First-principles data

r2SCAN meta-GGA predicts that CrN2 in P63/mmc has a κ_lat along the a axis at 300 K from the phonon Boltzmann equation in r2SCAN of 165.84 W m-1 K-1, a r2SCAN lattice thermal conductivity κ_L in the b direction at 300 K from the phonon Boltzmann equation of 165.84 W m-1 K-1, a lattice contribution to the c-axis thermal conductivity at 300 K from Boltzmann transport theory at the r2SCAN level of 203.99 W m-1 K-1, a mean free path above which phonons carry half of the heat at 300 K (Boltzmann transport, r²SCAN) of 141.6 nm, a Tr(κ_L)/3 of the isotopically pure material at 300 K (BTE, r2SCAN functional) of 191.32 W m-1 K-1 and a four-phonon scattering rate of heat-carrying phonons normalized to their total rate at 300 K (Boltzmann equation, r2SCAN functional) of 0.8 %.
r2SCAN meta-GGA gives GeSi7C8 in P-3m1 an elastic shear modulus of 193 GPa and a Young's modulus of 448 GPa.
r²SCAN+rVV10 gives SiTe in C2/m a calculated bandgap of 0.0 eV. In experiments on SiTe (amorphous), the optical gap is 1.24 eV (mobility edge to mobility edge transition, pump-probe reflectivity).
r2SCAN meta-GGA gives HfTm₄N₅ in I4/m a plasma energy ħω_p (r2SCAN) of 4.38 eV, a line resistivity at 8 nm linewidth and 300 K (square cross-section, r2SCAN) of 35.7 micro-ohm cm, a Ziman resistivity ρ_e-ph at T = 77 K (r²SCAN) of 1.35 micro-ohm cm, a Drude relaxation time at 300 K (r2SCAN) of 15.0 fs, a temperature coefficient of the phonon-limited resistivity at 300 K of 0.470 % per K and a maximum-to-minimum directional resistivity ratio from the r²SCAN functional of 1.04.
r2SCAN meta-GGA predicts that Cr₂MgO₄ in Fd3̄m (temperature: 300) (remark: without scattering by spins) has a lattice thermal conductivity along the most conductive direction at 300 K (BTE, r2SCAN) of 54.87 W m-1 K-1, a Tr(κ_L)/3 of the isotopically pure material at 300 K (BTE, r2SCAN functional) of 55.85 W m-1 K-1, a κ_lat along the a axis at 300 K from the phonon Boltzmann equation in r2SCAN of 54.87 W m-1 K-1, a r2SCAN lattice thermal conductivity κ_L in the b direction at 300 K from the phonon Boltzmann equation of 54.87 W m-1 K-1 and a lattice contribution to the c-axis thermal conductivity at 300 K from Boltzmann transport theory at the r2SCAN level of 54.87 W m-1 K-1.
HSE06 hybrid DFT predicts that Ag2GeO3 in P212121 (temperature: 300) has a κ_L along c at 300 K (HSE06, phonon BTE) of 1.22 W m-1 K-1.
r2SCAN meta-GGA predicts that Bi₃Cu₃MnMg₂ in Imm2 has a formation energy from the elements of -0.1 eV per atom.
Boltzmann equation in r²SCAN, with Al's mass set to 69.7 predicts that AlZnRb₂As₂Br in I4̄m2 (temperature: 300, mass of: Al, mass: 69.7) has an average lattice thermal conductivity at 300 K (BTE, r2SCAN) with the atomic mass of one element changed of 1.41 W m-1 K-1, a largest principal value of the r2SCAN BTE lattice thermal conductivity tensor at 300 K with the mass of one element artificially altered of 1.84 W m-1 K-1, a minimum over directions of the lattice thermal conductivity κ_l at 300 K from r2SCAN Boltzmann transport with mass substitution on one element of 0.54 W m-1 K-1, a ratio of κ_ph along the most conductive direction to that along the least conductive at 300 K with one element assigned a different mass (Boltzmann transport, r²SCAN meta-GGA) of 3.43, a r2SCAN BTE isotope-pure κ_ph at T = 300 K, averaged over directions, with one element assigned a different mass of 1.41 W m-1 K-1 and a mean fractional linewidth ⟨Γ/ω⟩ at T = 300 K from the phonon BTE (r2SCAN, one element assigned a different mass) of 2.75 %.
r2SCAN meta-GGA gives the (101̄) facet of USr₃O₆ in P2₁/c a surface energy γ of 1.0 J m-2.
r2SCAN meta-GGA predicts that the (101) facet of InGeTaO₆ in P4₂nm has a surface energy γ of 1.3 J m-2.
RPBE against the same mixture relaxed again gives V2SnC MAX phase in P63/mmc (compare: mixture) an energy above the competing-phase mixture (RPBE) of 41 meV atom⁻¹.
r2SCAN meta-GGA predicts that GeSiO₄ in P3₁21 has a volume per atom of 13 Å³/atom.
strained cells' stresses (r²SCAN+rVV10) predicts that Cu2TiTe3 in Imm2 (temperature: 600, bands: hse06, carriers: holes, doping: 19) has a longitudinal modulus used as AMSET input of 58 GPa.
r2SCAN meta-GGA predicts that ZrCuSiAs-type ZnLaAsO in P4/nmm has a ρ_calc of 6.44 g/cm^3, a formation energy ΔE_cp relative to the most competing phases of -130 meV atom⁻¹ and an E_coh per atom of 4.86 eV per atom.
derived from AMSET without the carriers' screening of phonons (r²SCAN's bands fitted to HSE06's, with spin-orbit coupling), and from the phonons' Boltzmann equation (r²SCAN+rVV10) gives W₃Te₄Se₂ in C2/c (temperature: 300) a dimensionless figure of merit at 900 K, optimised over electron concentration, with the phonon thermal conductivity scaled from 300 K of 0.89.
r²SCAN+U gives Mn₂CuP₂N₅ in Cmc2₁ a calculated minimum direct energy gap of 3.07 eV.
r2SCAN meta-GGA predicts that MgSc3CrZr3N8 in R-3m has a volume per atom of 11 Å³/atom.
r2SCAN meta-GGA gives the (131) facet of HfGeO₄ in Cmmm a surface energy γ of 1.1 J m-2.
r²SCAN+rVV10 predicts that Ba3Bi2O in Pbam has a formation energy from the elements of -1.7 eV per atom.
r2SCAN meta-GGA predicts that PbTlO₃ in R3̄ (remark: the magnetic order is undecided) has a magnetic moment of 0.1 Bohr magnetons per atom.
Boltzmann equation in r²SCAN predicts that wurtzite GaN (temperature: 300) has a r²SCAN-calculated mean κ_ph at 300 K of 230.6 W m-1 K-1, a κ_lat along the lowest-conductivity axis (T = 300 K, BTE, r²SCAN) of 229.73 W m-1 K-1, a lattice thermal conductivity anisotropy ratio κ_max/κ_min at 300 K (BTE, r2SCAN) of 1.01, a mean fractional phonon linewidth at T = 300 K from r²SCAN Boltzmann transport calculations of 0.20 % and a Wigner coherence term as a fraction of the total lattice thermal conductivity at 300 K (r2SCAN, Boltzmann transport) of 0.00 %. Experimentally, it has a thermal conductivity of 2.3 W/(cm K) (wurtzite).
r²SCAN+rVV10 gives SO₂ in Aea2 a ρ_calc of 2.09 g/cm^3, a formation energy ΔE_cp relative to the most competing phases of -32 meV atom⁻¹ and an E_coh per atom of 3.99 eV per atom. Experiment gives SO2 (phase not stated) a density of 1.928 g/cm³ (82 K).
isotropic Eliashberg theory in r²SCAN gives BeCo₃Si₄ in C2/m a superconducting critical temperature T_c (isotropic Migdal–Eliashberg, r2SCAN) of 2.1 K.
r2SCAN meta-GGA gives the (101) facet of V₄Ba₂KSi₂N₁₁ in P4bm (remark: may be polar) a surface energy γ of 1.5 J m-2.